{"formula": "the Ru vacancy on Ru/Si-terminated CsCl-type RuSi(110)", "case": "ideal cut", "xc": "RPBE", "remark": "not checked against measurements", "effective formation energy E_f,eff at T = 300 °C, referenced to the stoichiometric bulk [eV]": 0.27}
{"formula": "InGaZnO4 (amorphous, low density, 4.75 g/cm³)", "case": "Zn atom (neighbours O at 1.91, 1.97 and 1.99 Å; nearest metal In at 3.00 Å; 1.96 Å from the defect) at an O vacancy holding one H (charge 0; as H on metal; the missing O was bonded to 1 In, 1 Ga and 1 Zn; nearest metals In at 1.8 Å, Zn at 2.0 Å, Ga at 2.3 Å, In at 3.7 Å and Zn at 4.1 Å)", "xc": "HSE06 on r2SCAN geometries", "remark": "a learned potential made the glass; this form is never the stable one in HSE06", "s-orbital spin population in the atom's PAW sphere [electrons]": 0.019, "p-electron spin moment of the atom within its PAW sphere [electrons]": 0.025, "d-orbital spin population in the atom's PAW sphere [electrons]": 0.008}
{"formula": "RhSi", "sg": "Pnma, no. 62", "case": "Rh–Si vacancy pair", "xc": "RPBE", "remark": "not checked against measurements", "pair binding energy (energy released on pairing) for Si vacancy and Rh vacancy [eV]": 0.83}
{"formula": "clean Ru(0001)", "case": "surface Ru atom (bonded to 9 Ru, and to 2 C of the adsorbate; level with the adsorbate-free surface's top heavy atom; one of 2 alike) beside the adsorbed product of the step RuCp2 → C10H9Ru* + H* (RuCp2 dissociates at a C-H bond of a ring), coverage = 0.99/nm2", "xc": "PBEsol ΔSCF on r2SCAN+rVV10 geometries", "remark": "its lab check passed, but had no case like this; the product may have lower forms", "Ru 3d5/2 BE (vs. E_F, one-point calibration to experiment) [eV]": 279.77, "Ru 3d5/2 chemical shift referenced to the substrate's own Ru 3d5/2 line [eV]": -0.22}
{"formula": "Ti(0001) with a terrace F coverage of 3.4 nm⁻²", "case": "etch step *TiF2 + *F → TiF3(g) (the Ti is an adatom, and takes F from the terrace), lateral cell area of 1.19 nm²", "xc": "r2SCAN+rVV10", "remark": "not checked against measurements; a higher saddle may lie on the way; r2SCAN+rVV10's magnetism here may be an artefact; the open-shell product is less sure; the saddle may be that of another motion", "overall barrier including desorption (largest rise from any state to a later one) [eV]": 4.21}
{"formula": "SiOCH, modeled as methylated amorphous SiO2 with 2.8 Si-CH3 and 1.4 OH per nm²", "case": "reaction O-H* + Mo(C6H6)2 → O-Mo(C6H6)(C6H6·H)*, lateral cell area: 1.45 nm²", "xc": "r2SCAN+rVV10", "remark": "one patch of a glass that a learned potential made; the slab may have a lower form", "interatomic distance across the newly formed H–C bond in the relaxed product [Å]": 1.09, "interatomic distance across the newly formed Mo–O bond in the relaxed product [Å]": 2.09}
{"formula": "amorphous In-Ga-Zn oxide (In:Ga:Zn = 10:1:1)", "case": "In atom (bonded to 5 O; 2.57 Å from the defect) at interstitial H (charge -1; as a hydroxyl; nearest metals In at 2.4 Å, In at 2.5 Å, In at 2.6 Å, In at 2.7 Å and In at 2.9 Å)", "xc": "LAK on r2SCAN geometries", "remark": "such values missed their lab check, which had only other elements; a learned potential made the glass; the structure isn't a minimum in HSE06; it may ionize in a larger cell; metals trap two of the electrons, and in HSE06 such forms are almost never as stable as charge +1; includes a lasting rearrangement of the glass", "C_Q(¹¹⁵In) [MHz]": 229}
{"formula": "Ni", "sg": "Fm-3m, no. 225", "case": "vacancy-assisted diffusion of substitutional Ru on Ni sites, path: the lowest for long-range travel", "xc": "RPBE", "remark": "a rival form or path lies close; this method missed its lab check", "ΔV_m (> 0 if the migration barrier rises under compression) [Å^3]": 1.3, "dE_m/dε for in-plane biaxial strain, (111) plane (ε > 0 in tension, min. over orientations) [meV/%]": -43, "dE_m/dε for in-plane biaxial strain, (111) plane (ε > 0 in tension, max. over orientations) [meV/%]": 3, "(∂E_m/∂ε)_min over orientations, uniaxial stress along [100], tension positive [meV/%]": -80, "(∂E_m/∂ε)_max over orientations, uniaxial stress along [100], tension positive [meV/%]": 34}
{"formula": "non-crystalline Ga2O3", "case": "O atom (neighbours Ga at 1.83 Å (which has 4 O), Ga at 2.05 Å (6 O), Ga at 2.08 Å (4 O), Ga at 2.14 Å (5 O); 2.99 Å from the defect) at an O vacancy (charge +1; the missing O was bonded to 3 Ga; nearest metals Ga at 1.9 Å, Ga at 2.3 Å, Ga at 2.9 Å, Ga at 3.2 Å and Ga at 3.5 Å)", "xc": "LAK on r2SCAN geometries", "remark": "a learned potential made the glass; this form is never the stable one in HSE06", "s-orbital spin population in the atom's PAW sphere [electrons]": 0.007, "p-electron spin moment of the atom within its PAW sphere [electrons]": 0.048}
{"formula": "a-In–Ga–Zn–O with cation ratio In:Ga:Zn = 3:1:2", "case": "O atom (bonded to 2 In and 1 Ga; 2.58 Å from the defect) at an O vacancy holding two H (charge 0; as two H on metals; the missing O was bonded to 2 In, 1 Ga and 1 Zn; nearest metals In at 2.1 Å, In at 2.1 Å, Ga at 2.3 Å, Zn at 2.8 Å and Ga at 3.3 Å)", "xc": "HSE06 on r2SCAN geometries", "remark": "such values missed their lab check; a learned potential made the glass; includes a lasting rearrangement of the glass", "¹⁷O quadrupolar coupling constant C_Q [MHz]": 5.74}
{"formula": "gaseous TaF4(OH)", "case": "name: tetrafluoro(hydroxo)tantalum", "xc": "r2SCAN-D4//ωB97X-D3(BJ)", "remark": "not checked against measurements", "adiabatic ionisation potential (AIP) [eV]": 11.40, "vertical EA [eV]": 0.40, "EA_ad [eV]": 0.81, "anion vertical electron detachment energy (VEDE) [eV]": 2.00}
{"formula": "bixbyite In2O3", "sg": "Ia-3, no. 206", "case": "Cu dopant on an In site, global-minimum configuration found for each charge state", "xc": "DD-r2SCAN", "remark": "not checked against measurements", "defect relaxation volume in charge state -1 at E_F = E_VBM [Å^3]": -3.0, "defect relaxation volume in charge state -1 at E_F = E_CBM [Å^3]": -8.7}